DFT results

Within r2SCAN, a W dopant on a Sc site in Ir7Sc4Ge6 in Im-3m (site fraction 1/8) is found to have a density of states N(E) averaged over approximately E_F ± 0.4 eV of 0.415 states/eV per atom.
Within LDA, Bi2LaSb2 in Cmcm (remark: doubtful: it includes the strain energy of another functional's geometry) is found to have an enthalpy of formation of -0.49 eV/atom.
Within OFR2, Au substituting for Mg in Ca2MgSi2O7 in P-421m (1 in 4) (remark: doubtful: it includes the strain energy of another functional's geometry) is found to have a substitutional energy of 7.47 eV.
ordered Ge0.25Si0.75(100) in Pmmn (film thickness: 7.8 Å, termination: H) was studied in PBEsol, where its ionization potential (IP) equals 4.65 eV.
The (110) surface of α-PbO2-type SnO2 in Pbcn (11.0 Å film) was studied in r2SCAN, where its ionization potential (IP) equals 7.47 eV. Experimentally, SnO2 (P42/mnm) has an ionisation energy of 7.9 eV (valence band maximum relative to vacuum).
Within PBEsol, Cu3Co4(11-20) in R-3m (4.9 Å thin film) is found to have a density of states N(E) averaged over approximately E_F ± 0.2 eV of 0.876 states/eV per atom, a spin polarization near E_F of -55.49 % and a maximum spin magnetic moment on a single atom of 1.845 μB.
A Cr dopant on an Al site (6-fold site) in sillimanite (Al2SiO5) (site fraction 1/8) was studied in HSE06, where its cell length a equals 7.712 Å, its unit-cell parameter b equals 5.799 Å, its lattice constant c equals 7.523 Å, its mean dopant-site bond length (CN = 6) equals 1.976 Å and its volume change per atom equals 1.226 %.
A two-dimensional crystal of ZrTe3 in P21/m (3-layer slab) was studied in r²SCAN+SOC, where its density of states N(E) averaged over approximately E_F ± 0.2 eV equals 0.260 states/eV per atom.
Within r2SCAN, a neutral Se vacancy in Zn2Cd2S3Se in Amm2 (calculated in a cell of 32 atoms) is found to have a mean radial shift ⟨Δr⟩ of the defect's first neighbours (negative if inward) of -0.198 Å and a largest displacement of a host atom of 0.692 Å.
Within rev-vdW-DF2, a sheet of BaBi2O4 in C2/m (1 layer) is found to have an ionization potential (IP) of 4.73 eV.
Within HSE06, NiAs-type BaO(10-10) (13.0 Å thin film) is found to have a mean nearest-neighbour distance of 2.666 Å, a z_max − z_min of the slab's atomic positions of 11.59 Å and a minimum atomic pair distance r_min of 2.593 Å.
A neutral Se vacancy (next to 1 Cu and 3 Pd) in Pd5CuSe8 in I-4m2 (28-atom cell) was studied in HSE06, where its density of states N(E) averaged over approximately E_F ± 0.4 eV equals 0.356 states/eV per atom.
A film, in (0001) orientation, of AgRu2Y4 (ca. 8 Å thick, in the ordered crystal's own setting, outermost Y sites occupied by La) was studied in optPBE-vdW, where its density of states N(E) averaged over approximately E_F ± 0.2 eV equals 0.557 states/eV per atom.
Mo2Ge3(100) in C2/m (11.1 Å thin film) was studied in BEEF-vdW, where its E_vac − E_F equals 4.96 eV.
A Br dopant on an O site (4-fold site) in perovskite VYO3 in Pnma (site fraction 1/24) was studied in r²SCANh, where its theoretical gap between the highest occupied and lowest unoccupied levels equals 0.518 eV, its total spin magnetic moment of the cell equals 17 μB and its maximum spin magnetic moment on a single atom equals 1.847 μB.
Within LDA, a neutral S antisite on the Te site (site 2 of 3) in W2Nb2S5Te3 in P3m1 (36-atom supercell, elemental reference states) (remark: doubtful: it includes the strain energy of another functional's geometry) is found to have a formation energy E_f of -1.40 eV.
Within HSE12s, Li substituting for Au in In2Au2Sn in P-3m1 (1 in 12) is found to have a density of states N(E) averaged over approximately E_F ± 0.4 eV of 0.333 states/eV per atom.
Ag3Pt2(101) in I4/mmm (5.5 Å thin film) was studied in HSE06 (remark: doubtful), where its density of states N(E) averaged over approximately E_F ± 0.2 eV equals 0.331 states/eV per atom.
Within HSEsol, a two-dimensional crystal of ZrHfS3Se in C2/m (5-layer slab) is found to have an E_vac − E_CBM of 5.23 eV.
Within optB88-vdW, Zn8Pd6IrCo in I4/mmm is found to have a density of states N(E) averaged over approximately E_F ± 0.4 eV of 0.384 states/eV per atom.
Within PET-OMAD-S (machine-learned potential), the (110) surface of Au2Sn in I4/mmm (13.1 Å film) is found to have a surface energy of 0.50 J m-2.
Within LDA, Al4Pt2Co(0001) in R-3m (6.8 Å thin film) is found to have a surface energy of 1.59 J m-2.
A neutral Zn vacancy in TiZnF6 in P-31c (calculated in a cell of 48 atoms) was studied in PBEsol, where its mean radial shift ⟨Δr⟩ of the defect's first neighbours (negative if inward) equals 0.124 Å and its largest displacement of a host atom equals 0.131 Å.
A neutral Ga vacancy (site 5 of 8) in Ga8Te3Se3S2 in Cm (32-atom cell) was studied in TASK (remark: doubtful), where its total spin magnetic moment of the cell equals 0.307 μB and its maximum spin magnetic moment on a single atom equals 0.072 μB.